First-principles data

Crystal  Space group  System  Functional  Remark  Result
tetragonal LaC2  I4/mmm  -  RPBE + Boltzmann transport with electron-phonon scattering  the same calculation in r2SCAN missed its lab check  phonon-limited resistivity at 295 K (along a) 24.1 μΩ cm; phonon-limited resistivity at 295 K (along c) 13.5 μΩ cm; phonon-limited resistivity at 295 K (from the conductivity's mean over directions) 19.1 μΩ cm; electron mean free path at 295 K, as ρλ over the phonon-limited resistivity 6.65 nm
alpha-Rh2As  -  -  PBEsol + Boltzmann transport  the same calculation in r2SCAN missed its lab check  phonon-limited resistivity at 295 K 4.33 μΩ cm; phonon-limited resistivity at 373 K 5.59 μΩ cm; phonon-limited resistivity at 673 K 10.4 μΩ cm
NaTl-type LiCd  Fd-3m  -  RPBE + Boltzmann transport with electron-phonon scattering  the same calculation in r2SCAN missed its lab check  phonon-limited resistivity at 295 K 10.7 μΩ cm; electron mean free path at 295 K, as ρλ over the phonon-limited resistivity 10.1 nm
AuCu3-type Pd3Mg  -  -  RPBE + Boltzmann transport with electron-phonon scattering  the same calculation in r2SCAN missed its lab check  phonon-limited resistivity at 295 K 9.37 μΩ cm; electron mean free path at 295 K, as ρλ over the phonon-limited resistivity 9.03 nm
Heusler AlScPd2  -  -  r2SCAN + Boltzmann transport  this method missed its lab check; the phonons aren't converged; the lattice has imaginary phonons at 295 K in one or more functionals  phonon-limited resistivity at 295 K 21.0 μΩ cm; phonon-limited resistivity at 373 K 26.5 μΩ cm; phonon-limited resistivity at 673 K 46.2 μΩ cm
L12 Rh3Zr  -  -  RPBE + Boltzmann transport  the same calculation in r2SCAN missed its lab check  phonon-limited resistivity at 295 K 13.6 μΩ cm; phonon-limited resistivity at 373 K 17.3 μΩ cm; phonon-limited resistivity at 673 K 31.0 μΩ cm
AlPdLi2  F-43m  -  RPBE + Boltzmann transport  the same calculation in r2SCAN missed its lab check  phonon-limited resistivity at 295 K 7.97 μΩ cm; phonon-limited resistivity at 373 K 10.4 μΩ cm; phonon-limited resistivity at 673 K 19.4 μΩ cm
theta-Al2Cu  -  -  r2SCAN + Boltzmann transport  this method missed its lab check  phonon-limited resistivity at 295 K (along a) 5.51 μΩ cm; phonon-limited resistivity at 295 K (along c) 5.27 μΩ cm; phonon-limited resistivity at 295 K (averaged over directions) 5.43 μΩ cm
Ni3SrGe2  P6_3/mmc  -  r2SCAN + Boltzmann transport  this method missed its lab check  phonon-limited resistivity at 295 K (along a) 8.46 μΩ cm; phonon-limited resistivity at 295 K (along c) 215 μΩ cm; phonon-limited resistivity at 295 K (averaged over directions) 12.4 μΩ cm
YAu2  I4/mmm  -  RPBE + Boltzmann transport with electron-phonon scattering  the same calculation in r2SCAN missed its lab check  phonon-limited resistivity at 295 K (along a) 13.2 μΩ cm; phonon-limited resistivity at 295 K (along c) 9.51 μΩ cm; phonon-limited resistivity at 295 K (from the conductivity's mean over directions) 11.7 μΩ cm; electron mean free path at 295 K, as ρλ over the phonon-limited resistivity 13.7 nm
AuCu3-type In3Y  -  -  r2SCAN + Boltzmann transport with electron-phonon scattering  this method missed its lab check  phonon-limited resistivity at 295 K 13.4 μΩ cm; electron mean free path at 295 K, as ρλ over the phonon-limited resistivity 8.41 nm
ZrGe2  Cmcm  c < a < b setting  r2SCAN + Boltzmann transport with electron-phonon scattering  this method missed its lab check  phonon-limited resistivity at 295 K (along a) 20.2 μΩ cm; phonon-limited resistivity at 295 K (along b) 73.6 μΩ cm; phonon-limited resistivity at 295 K (along c) 19.6 μΩ cm; phonon-limited resistivity at 295 K (from the conductivity's mean over directions) 26.3 μΩ cm; electron mean free path at 295 K, as ρλ over the phonon-limited resistivity 9.13 nm
beta-ZrSi  Cmcm  -  r2SCAN + Boltzmann transport  this method missed its lab check  phonon-limited resistivity at 295 K (along a) 14.5 μΩ cm; phonon-limited resistivity at 295 K (along b) 14.0 μΩ cm; phonon-limited resistivity at 295 K (along c) 10.9 μΩ cm; phonon-limited resistivity at 295 K (averaged over directions) 12.9 μΩ cm
Ga2RuLi  Fm-3m  -  RPBE + Boltzmann transport  the same calculation in r2SCAN missed its lab check  phonon-limited resistivity at 295 K 20.7 μΩ cm; phonon-limited resistivity at 373 K 26.4 μΩ cm; phonon-limited resistivity at 673 K 48.3 μΩ cm
CsCl-type PdLi  -  -  r2SCAN + Boltzmann transport with electron-phonon scattering  this method missed its lab check  phonon-limited resistivity at 295 K 2.66 μΩ cm; electron mean free path at 295 K, as ρλ over the phonon-limited resistivity 38.6 nm
InHfCu2  Fm-3m  -  r2SCAN + Boltzmann transport with electron-phonon scattering  this method missed its lab check  phonon-limited resistivity at 295 K 12.8 μΩ cm; electron mean free path at 295 K, as ρλ over the phonon-limited resistivity 9.82 nm